Computed values

[LDA] orthorhombic NiPt3 (Pmmm, No. 47): electronic density of states near the Fermi level (within about 0.2 eV) = 1.908 states/eV per atom, average v_F = 2.632 10⁵ m/s, spin polarisation near the Fermi level = -22.71 %, maximum site-projected spin moment = 0.555 μB
[PBEsol] tetragonal Ga4Mn2Sc (101) surface (I4/mmm, No. 139), 7.9 Å thin film: electronic density of states near the Fermi level (within about 0.2 eV) = 0.712 states/eV per atom, spin polarisation near the Fermi level = -22.25 %, maximum site-projected spin moment = 2.874 μB
[r2SCAN] tetragonal Al2PdZr2 (100) surface (P4/mbm, No. 127), 12.9 Å thin film: electronic density of states near the Fermi level (within about 0.2 eV) = 0.544 states/eV per atom
[WC] tetragonal BiMg8 (100) surface (I4/mmm, No. 139), 14.6 Å thin film: electronic density of states near the Fermi level (within about 0.2 eV) = 0.395 states/eV per atom
[HSE06] trigonal Cu4NiCo (11-20) surface (P3m1, No. 156), 5.0 Å thin film: electronic density of states near the Fermi level (within about 0.2 eV) = 0.245 states/eV per atom, spin polarisation near the Fermi level = -4.76 %, maximum site-projected spin moment = 2.257 μB
[WC] orthorhombic Ru2WNbTa2 (Cmmm, No. 65): electronic density of states near the Fermi level (within about 0.2 eV) = 0.752 states/eV per atom
[r2SCAN] tetragonal AlNi2Nb (110) surface (P4/mmm, No. 123), 17.6 Å thin film: electronic density of states near the Fermi level (within about 0.2 eV) = 0.635 states/eV per atom
[PBEsol] tetragonal Hf3P (110) surface (I-4, No. 82), 15.0 Å thin film: electronic density of states near the Fermi level (within about 0.2 eV) = 0.809 states/eV per atom
[BLYP] rhombohedral SnAlS2 (11-20) surface (R-3m, No. 166), 3.5 Å thin film: electronic density of states near the Fermi level (within about 0.2 eV) = 0.193 states/eV per atom
[PBEsol] tetragonal ZnCo3 (110) surface (P4/mmm, No. 123), 8.9 Å thin film: electronic density of states near the Fermi level (within about 0.2 eV) = 1.200 states/eV per atom, spin polarisation near the Fermi level = -67.90 %, maximum site-projected spin moment = 1.846 μB
[r2SCAN] tetragonal TiSiSb (100) surface (P4/nmm, No. 129), 9.0 Å thin film (remark: doubtful: the k-mesh, or the interpolation on it, may be too coarse): electronic density of states near the Fermi level (within about 0.2 eV) = 0.669 states/eV per atom
[r2SCAN] orthorhombic Al6Rh5Ru (001) surface (Immm, No. 71), 12.6 Å thin film: electronic density of states near the Fermi level (within about 0.2 eV) = 0.332 states/eV per atom
[r²SCAN+SOC] tetragonal Cu2RhMg3 (110) surface (P4/mmm, No. 123), 11.1 Å thin film (remark: doubtful): electronic density of states near the Fermi level (within about 0.2 eV) = 0.463 states/eV per atom
[HSE06] triclinic Sn2In2Ag5 (P-1, No. 2): electronic density of states near the Fermi level (within about 0.2 eV) = 0.262 states/eV per atom
[PBEsol] Ca2Pt2Pd2P3 (I-4m2), (100) surface, 4.1 Å film: electronic density of states near the Fermi level (within about 0.2 eV) = 0.534 states/eV per atom
[HSE06] tetragonal Ni5Ru4V4 (100) surface (I4/m, No. 87), 9.2 Å thin film: electronic density of states near the Fermi level (within about 0.2 eV) = 0.448 states/eV per atom